First-principles data

At the r²SCAN level, LaMg<sub>9</sub>Ga<sub>3</sub> intermetallic in C2/m shows a hyperbolic window width of 0.00 eV and an avg. Im ε<sub>inter</sub> for λ from 800 to 2500 nm of 64.